Calculated properties

Q: What does transition-state theory with Eckart tunneling on ωB97M-V//ωB97X-D3(BJ) give for the reaction of RuOF<sub>3</sub>I with HI to form RuOF<sub>2</sub>I<sub>2</sub> and HF in the gas phase (remark: this method missed its lab check on rates)?
A: The log10 of the high-pressure-limit rate constant (cm³ molecule⁻¹ s⁻¹) at 100 °C is -19.9, the log10 of the high-pressure-limit rate constant (cm³ molecule⁻¹ s⁻¹) at 200 °C is -18.7, the log10 of the high-pressure-limit rate constant (cm³ molecule⁻¹ s⁻¹) at 300 °C is -17.8 and the log10 of the high-pressure-limit rate constant (cm³ molecule⁻¹ s⁻¹) at 400 °C is -17.1.

Q: What does transition-state theory with Eckart tunneling on r²SCAN-D4//ωB97X-D3(BJ) give for Cu(Me-amd)(g) + H(g) → Cu(CH<sub>3</sub>NC(CH<sub>3</sub>)NCH<sub>2</sub>)(g) + H<sub>2</sub>(g) (Me-amd: N,N'-dimethylacetamidinate) (remark: not checked against measurements; in ωB97M-V at 300 °C it's limited by collisions, so only an upper bound; overstated, as the saddle lies below the reactants)?
A: The log10 of the high-pressure-limit rate constant (cm³ molecule⁻¹ s⁻¹) at 100 °C is -8.7, the log10 of the high-pressure-limit rate constant (cm³ molecule⁻¹ s⁻¹) at 200 °C is -8.6, the log10 of the high-pressure-limit rate constant (cm³ molecule⁻¹ s⁻¹) at 300 °C is -8.6 and the log10 of the high-pressure-limit rate constant (cm³ molecule⁻¹ s⁻¹) at 400 °C is -8.5.

Q: What does transition-state theory with Eckart tunneling on PW6B95-D3(BJ)//ωB97X-D3(BJ) give for gas-phase ligand exchange between BHCl<sub>2</sub> and SiH<sub>4</sub> to form BH<sub>2</sub>Cl and SiH<sub>3</sub>Cl (remark: not checked against measurements)?
A: The log10 of the high-pressure-limit rate constant (cm³ molecule⁻¹ s⁻¹) at 100 °C is -24.2, the log10 of the high-pressure-limit rate constant (cm³ molecule⁻¹ s⁻¹) at 200 °C is -21.9, the log10 of the high-pressure-limit rate constant (cm³ molecule⁻¹ s⁻¹) at 300 °C is -20.3 and the log10 of the high-pressure-limit rate constant (cm³ molecule⁻¹ s⁻¹) at 400 °C is -19.2.

Q: What does transition-state theory with Eckart tunneling on ωB97M-V//ωB97X-D3(BJ) give for the gas-phase protolysis MoCl3F2 + HF → MoCl2F3 + HCl (remark: this method missed its lab check on rates; overstated, as the saddle lies below the reactants)?
A: The log10 of the high-pressure-limit rate constant (cm³ molecule⁻¹ s⁻¹) at 100 °C is -12.6, the log10 of the high-pressure-limit rate constant (cm³ molecule⁻¹ s⁻¹) at 200 °C is -12.7, the log10 of the high-pressure-limit rate constant (cm³ molecule⁻¹ s⁻¹) at 300 °C is -12.8 and the log10 of the high-pressure-limit rate constant (cm³ molecule⁻¹ s⁻¹) at 400 °C is -12.8.

Task: estimate the transition-state theory with Eckart tunneling on PBE0-D3(BJ)//ωB97X-D3(BJ) result for the gas-phase protolysis PtF6 + H2O2 → Pt(OOH)F5 + HF (remark: the same calculation in ωB97M-V missed its lab check on rates; in ωB97M-V at 300 °C it's limited by collisions, so only an upper bound; overstated, as the saddle lies below the reactants; strong spin-orbit coupling is left out).
Answer: log10 of the high-pressure-limit rate constant (cm³ molecule⁻¹ s⁻¹) at 100 °C -9.4, log10 of the high-pressure-limit rate constant (cm³ molecule⁻¹ s⁻¹) at 200 °C -9.3, log10 of the high-pressure-limit rate constant (cm³ molecule⁻¹ s⁻¹) at 300 °C -9.3 and log10 of the high-pressure-limit rate constant (cm³ molecule⁻¹ s⁻¹) at 400 °C -9.3

Task: estimate the transition-state theory with Eckart tunneling on PW6B95-D3(BJ)//ωB97X-D3(BJ) result for the gas-phase protolysis SiCl3OH + H2O → SiCl2(OH)2 + HCl (remark: the same calculation in ωB97M-V missed its lab check on rates; part of the path wasn't followed, so the barrier may be higher).
Answer: log10 of the high-pressure-limit rate constant (cm³ molecule⁻¹ s⁻¹) at 100 °C -24.0, log10 of the high-pressure-limit rate constant (cm³ molecule⁻¹ s⁻¹) at 200 °C -21.9, log10 of the high-pressure-limit rate constant (cm³ molecule⁻¹ s⁻¹) at 300 °C -20.5 and log10 of the high-pressure-limit rate constant (cm³ molecule⁻¹ s⁻¹) at 400 °C -19.6

Q: What does transition-state theory with Eckart tunneling on ωB97M-V//ωB97X-D3(BJ) give for the gas-phase ligand exchange MoCp2Cl2 + Si2H6 → MoHCp2Cl + SiH3SiH2Cl (remark: not checked against measurements)?
A: The log10 of the high-pressure-limit rate constant (cm³ molecule⁻¹ s⁻¹) at 100 °C is -33.1, the log10 of the high-pressure-limit rate constant (cm³ molecule⁻¹ s⁻¹) at 200 °C is -29.3, the log10 of the high-pressure-limit rate constant (cm³ molecule⁻¹ s⁻¹) at 300 °C is -26.9 and the log10 of the high-pressure-limit rate constant (cm³ molecule⁻¹ s⁻¹) at 400 °C is -25.1.

Task: estimate the transition-state theory with Eckart tunneling on PBE0-D3(BJ)//ωB97X-D3(BJ) (ωB97X-V for some structures) result for the gas-phase silylation NiCl2 + SiHCl3 → Ni(SiCl3)Cl + HCl (remark: not checked against measurements; needs a change of spin, so may be far slower; another path, which needs no crossing of spins, may set the rate).
Answer: log10(k<sub>∞</sub>/cm³ molecule⁻¹ s⁻¹) at 100 °C on the singlet surface -25.3, log10(k<sub>∞</sub>/cm³ molecule⁻¹ s⁻¹) at 200 °C on the singlet surface -22.8, log10(k<sub>∞</sub>/cm³ molecule⁻¹ s⁻¹) at 300 °C on the singlet surface -21.1 and log10(k<sub>∞</sub>/cm³ molecule⁻¹ s⁻¹) at 400 °C on the singlet surface -19.9

Task: estimate the transition-state theory with Eckart tunneling on PBE0-D3(BJ)//ωB97X-D3(BJ) result for the gas-phase protolysis HfCl4 + CH3C(O)OH → Hf(CH3C(O)O)Cl3 + HCl (remark: the same calculation in ωB97M-V missed its lab check on rates; overstated, as the saddle lies below the reactants).
Answer: log10 of the high-pressure-limit rate constant (cm³ molecule⁻¹ s⁻¹) at 100 °C -13.8, log10 of the high-pressure-limit rate constant (cm³ molecule⁻¹ s⁻¹) at 200 °C -13.9, log10 of the high-pressure-limit rate constant (cm³ molecule⁻¹ s⁻¹) at 300 °C -14.0 and log10 of the high-pressure-limit rate constant (cm³ molecule⁻¹ s⁻¹) at 400 °C -14.0

Task: estimate the transition-state theory with Eckart tunneling on r²SCAN-D4//ωB97X-D3(BJ) result for the gas-phase oxidative addition RhH(PF3)3 + CH4 → RhH2(CH3)(PF3)3 (remark: the same calculation in ωB97M-V missed its lab check on rates; may be far slower at low pressure).
Answer: log10 of the high-pressure-limit rate constant (cm³ molecule⁻¹ s⁻¹) at 100 °C -23.1, log10 of the high-pressure-limit rate constant (cm³ molecule⁻¹ s⁻¹) at 200 °C -20.9, log10 of the high-pressure-limit rate constant (cm³ molecule⁻¹ s⁻¹) at 300 °C -19.4 and log10 of the high-pressure-limit rate constant (cm³ molecule⁻¹ s⁻¹) at 400 °C -18.4

Task: estimate the transition-state theory with Eckart tunneling on ωB97M-V//ωB97X-D3(BJ) result for the gas-phase abstraction Ir(acac)3 + H → Ir(CH3C(O)CHC(CH2)O)(acac)2 + H2 (acac: acetylacetonate) (remark: not checked against measurements).
Answer: log10 of the high-pressure-limit rate constant (cm³ molecule⁻¹ s⁻¹) at 100 °C -14.3, log10 of the high-pressure-limit rate constant (cm³ molecule⁻¹ s⁻¹) at 200 °C -13.5, log10 of the high-pressure-limit rate constant (cm³ molecule⁻¹ s⁻¹) at 300 °C -12.9 and log10 of the high-pressure-limit rate constant (cm³ molecule⁻¹ s⁻¹) at 400 °C -12.5

Q: What does transition-state theory with Eckart tunneling on ωB97M-V//ωB97X-D3(BJ) give for the gas-phase addition step Nb((CH<sub>3</sub>)<sub>3</sub>CN)(N(CH<sub>3</sub>)<sub>2</sub>)3 + BCl<sub>3</sub> → Nb(BCl<sub>2</sub>NC(CH<sub>3</sub>)<sub>3</sub>)(N(CH<sub>3</sub>)<sub>2</sub>)3Cl (remark: not checked against measurements; overstated, as the saddle lies below the reactants; may be far slower at low pressure)?
A: The log10 of the high-pressure-limit rate constant (cm³ molecule⁻¹ s⁻¹) at 100 °C is -15.0, the log10 of the high-pressure-limit rate constant (cm³ molecule⁻¹ s⁻¹) at 200 °C is -15.1, the log10 of the high-pressure-limit rate constant (cm³ molecule⁻¹ s⁻¹) at 300 °C is -15.2 and the log10 of the high-pressure-limit rate constant (cm³ molecule⁻¹ s⁻¹) at 400 °C is -15.2.

Task: estimate the transition-state theory with Eckart tunneling on r²SCAN-D4//ωB97X-D3(BJ) result for the gas-phase abstraction GeCl4 + GeH3 → GeCl3 + GeH3Cl.
Answer: log10 of the high-pressure-limit rate constant (cm³ molecule⁻¹ s⁻¹) at 100 °C -13.7, log10 of the high-pressure-limit rate constant (cm³ molecule⁻¹ s⁻¹) at 200 °C -13.5, log10 of the high-pressure-limit rate constant (cm³ molecule⁻¹ s⁻¹) at 300 °C -13.3 and log10 of the high-pressure-limit rate constant (cm³ molecule⁻¹ s⁻¹) at 400 °C -13.1

Task: estimate the transition-state theory with Eckart tunneling on PBE0-D3(BJ)//ωB97X-D3(BJ) result for the gas-phase protolysis Ru(CH2CHCH2)2(cod) + CH3OH → Ru(CH2CHCH2)(CH3O)(cod) + CH3CHCH2 (cod: 1,5-cyclooctadiene) (remark: the same calculation in ωB97M-V missed its lab check on rates).
Answer: log10 of the high-pressure-limit rate constant (cm³ molecule⁻¹ s⁻¹) at 100 °C -25.9, log10 of the high-pressure-limit rate constant (cm³ molecule⁻¹ s⁻¹) at 200 °C -23.5, log10 of the high-pressure-limit rate constant (cm³ molecule⁻¹ s⁻¹) at 300 °C -21.9 and log10 of the high-pressure-limit rate constant (cm³ molecule⁻¹ s⁻¹) at 400 °C -20.8

Task: estimate the transition-state theory with Eckart tunneling on r²SCAN-D4//ωB97X-D3(BJ) result for the gas-phase abstraction Ru(CH3)Cp(CO)2 + CH3 → Ru(CH2)Cp(CO)2 + CH4 (remark: not checked against measurements).
Answer: log10 of the high-pressure-limit rate constant (cm³ molecule⁻¹ s⁻¹) at 100 °C -16.8, log10 of the high-pressure-limit rate constant (cm³ molecule⁻¹ s⁻¹) at 200 °C -16.2, log10 of the high-pressure-limit rate constant (cm³ molecule⁻¹ s⁻¹) at 300 °C -15.7 and log10 of the high-pressure-limit rate constant (cm³ molecule⁻¹ s⁻¹) at 400 °C -15.3

Q: What does transition-state theory with Eckart tunneling on ωB97M-V//ωB97X-D3(BJ) give for the gas-phase silylation TaH3Cp2 + Si2H6 → TaH2(SiH3)Cp2 + SiH4 (remark: not checked against measurements)?
A: The log10 of the high-pressure-limit rate constant (cm³ molecule⁻¹ s⁻¹) at 100 °C is -40.9, the log10 of the high-pressure-limit rate constant (cm³ molecule⁻¹ s⁻¹) at 200 °C is -35.4, the log10 of the high-pressure-limit rate constant (cm³ molecule⁻¹ s⁻¹) at 300 °C is -31.8 and the log10 of the high-pressure-limit rate constant (cm³ molecule⁻¹ s⁻¹) at 400 °C is -29.2.

Task: estimate the transition-state theory with Eckart tunneling on PW6B95-D3(BJ)//ωB97X-D3(BJ) result for the gas-phase ligand exchange between Ta(N(CH<sub>3</sub>)<sub>2</sub>)5 and SiH<sub>2</sub>Cl<sub>2</sub> yielding Ta(N(CH<sub>3</sub>)<sub>2</sub>)4(SiHCl<sub>2</sub>) and HN(CH<sub>3</sub>)<sub>2</sub> (remark: not checked against measurements).
Answer: log10 of the high-pressure-limit rate constant (cm³ molecule⁻¹ s⁻¹) at 100 °C -26.1, log10 of the high-pressure-limit rate constant (cm³ molecule⁻¹ s⁻¹) at 200 °C -24.1, log10 of the high-pressure-limit rate constant (cm³ molecule⁻¹ s⁻¹) at 300 °C -22.7 and log10 of the high-pressure-limit rate constant (cm³ molecule⁻¹ s⁻¹) at 400 °C -21.7

Task: estimate the transition-state theory with Eckart tunneling on PBE0-D3(BJ)//ωB97X-D3(BJ) result for MoBr<sub>4</sub> + SiH<sub>3</sub>N(CH<sub>3</sub>)<sub>2</sub> → Mo(N(CH<sub>3</sub>)<sub>2</sub>)Br<sub>3</sub> + SiH<sub>3</sub>Br (ligand exchange, gas phase) (remark: not checked against measurements; a lower saddle may exist; overstated, as the saddle lies below the reactants).
Answer: log10 of the high-pressure-limit rate constant (cm³ molecule⁻¹ s⁻¹) at 100 °C -15.9, log10 of the high-pressure-limit rate constant (cm³ molecule⁻¹ s⁻¹) at 200 °C -15.8, log10 of the high-pressure-limit rate constant (cm³ molecule⁻¹ s⁻¹) at 300 °C -15.7 and log10 of the high-pressure-limit rate constant (cm³ molecule⁻¹ s⁻¹) at 400 °C -15.6

Task: estimate the transition-state theory with Eckart tunneling on r²SCAN-D4//ωB97X-D3(BJ) result for gas-phase ligand exchange between GaH<sub>2</sub>(CH<sub>3</sub>) and AlH<sub>3</sub> to form GaH<sub>3</sub> and AlH<sub>2</sub>(CH<sub>3</sub>) (remark: not checked against measurements; overstated, as the saddle lies below the reactants; the pair may be trapped as a complex).
Answer: log10 of the high-pressure-limit rate constant (cm³ molecule⁻¹ s⁻¹) at 100 °C -9.3, log10 of the high-pressure-limit rate constant (cm³ molecule⁻¹ s⁻¹) at 200 °C -9.3, log10 of the high-pressure-limit rate constant (cm³ molecule⁻¹ s⁻¹) at 300 °C -9.4 and log10 of the high-pressure-limit rate constant (cm³ molecule⁻¹ s⁻¹) at 400 °C -9.6

Q: What does transition-state theory with Eckart tunneling on PBE0-D3(BJ)//ωB97X-D3(BJ) give for the gas-phase ligand exchange between Hf(N(CH<sub>3</sub>)<sub>2</sub>)4 and SiHCl<sub>3</sub> yielding Hf(N(CH<sub>3</sub>)<sub>2</sub>)3(SiCl<sub>3</sub>) and HN(CH<sub>3</sub>)<sub>2</sub> (remark: not checked against measurements)?
A: The log10 of the high-pressure-limit rate constant (cm³ molecule⁻¹ s⁻¹) at 100 °C is -19.6, the log10 of the high-pressure-limit rate constant (cm³ molecule⁻¹ s⁻¹) at 200 °C is -18.7, the log10 of the high-pressure-limit rate constant (cm³ molecule⁻¹ s⁻¹) at 300 °C is -18.0 and the log10 of the high-pressure-limit rate constant (cm³ molecule⁻¹ s⁻¹) at 400 °C is -17.6.

Task: estimate the transition-state theory with Eckart tunneling on ωB97M-V//ωB97X-D3(BJ) result for the gas-phase abstraction Cu(P(CH3)3)Cp + H → Cu(P(CH2)(CH3)2)Cp + H2 (remark: not checked against measurements).
Answer: log10 of the high-pressure-limit rate constant (cm³ molecule⁻¹ s⁻¹) at 100 °C -15.4, log10 of the high-pressure-limit rate constant (cm³ molecule⁻¹ s⁻¹) at 200 °C -14.5, log10 of the high-pressure-limit rate constant (cm³ molecule⁻¹ s⁻¹) at 300 °C -13.8 and log10 of the high-pressure-limit rate constant (cm³ molecule⁻¹ s⁻¹) at 400 °C -13.3

Task: estimate the transition-state theory with Eckart tunneling on ωB97M-V//ωB97X-D3(BJ) result for the gas-phase abstraction ZrF4 + GeH3 → ZrF3 + GeH3F (remark: not checked against measurements).
Answer: log10 of the high-pressure-limit rate constant (cm³ molecule⁻¹ s⁻¹) at 100 °C -25.8, log10 of the high-pressure-limit rate constant (cm³ molecule⁻¹ s⁻¹) at 200 °C -22.7, log10 of the high-pressure-limit rate constant (cm³ molecule⁻¹ s⁻¹) at 300 °C -20.9 and log10 of the high-pressure-limit rate constant (cm³ molecule⁻¹ s⁻¹) at 400 °C -19.7

Task: estimate the transition-state theory with Eckart tunneling on CCSD(T)//ωB97X-D3(BJ) result for the gas-phase oxidative addition Ir(C2H4)Cp + CH4 → IrH(C2H4)(CH3)Cp (remark: the same calculation in ωB97M-V missed its lab check on rates; overstated, as the saddle lies below the reactants; may be far slower at low pressure; its basis overbinds saddles with such heavy atoms, so the barrier is probably too low).
Answer: log10 of the high-pressure-limit rate constant (cm³ molecule⁻¹ s⁻¹) at 100 °C -9.4, log10 of the high-pressure-limit rate constant (cm³ molecule⁻¹ s⁻¹) at 200 °C -10.0, log10 of the high-pressure-limit rate constant (cm³ molecule⁻¹ s⁻¹) at 300 °C -10.4 and log10 of the high-pressure-limit rate constant (cm³ molecule⁻¹ s⁻¹) at 400 °C -10.7

Q: What does transition-state theory with Eckart tunneling on PBE0-D3(BJ)//ωB97X-D3(BJ) give for the gas-phase reaction Hf(MeCp)2(CH3)2 + cyclo[OSiH2OSiH2OSiH2] → Hf(OSiH2OSiH2OSiH2(cyclo[C(CH3)CHCHCHCH]))(MeCp)(CH3)2 (second reactant: a molecular model of a siloxane ring of three Si; surface modeled: silica) (remark: not checked against measurements; another of the model's groups binds in the highest saddle, which may lie too low)?
A: The log10 of the high-pressure-limit rate constant (cm³ molecule⁻¹ s⁻¹) at 100 °C is -41.6, the log10 of the high-pressure-limit rate constant (cm³ molecule⁻¹ s⁻¹) at 200 °C is -36.2, the log10 of the high-pressure-limit rate constant (cm³ molecule⁻¹ s⁻¹) at 300 °C is -32.7 and the log10 of the high-pressure-limit rate constant (cm³ molecule⁻¹ s⁻¹) at 400 °C is -30.1.